Simulation summary

GaAl$_2$InO$_6$ in R3, No. 146 by PBE+D3(BJ) (remark: doubtful: it includes the strain energy of another functional's geometry) -> mixing enthalpy with respect to R3 InAl$_3$O$_6$ and R3 InGa$_3$O$_6$ -0.548 meV per atom